| compound | space group | system | method | result | observed |
|---|---|---|---|---|---|
| PaN | Fm-3m | - | DFT-r2SCAN | lattice constant a 4.946 Å; density 13.45 g/cm³; mean distance to the nearest neighbour 2.473 Å; shortest distance from Pa to another atom 2.473 Å | a = 5.047 Å (NaCl type) |
| PdNiGe2 | P21/c | +3% biaxial strain in the (001) plane, other dimensions held | DFT-PBE | mean distance to the nearest neighbour 2.470 Å; shortest distance from Ni to its first shell of neighbours 2.435 Å; longest distance from Ni to its first shell of neighbours 3.029 Å | - |
| ordered Sc0.25Ga0.5Al0.25N | No. 111 | - | SCAN | electron effective mass 0.27 electron masses | - |
| Al4ZnNiMn2 | No. 47 | - | DFT (LDA) | density of states within about 0.2 eV of the Fermi level 0.447 states/eV per atom; spin polarisation near the Fermi level 2.81 %; largest spin moment on one atom 2.685 μB | - |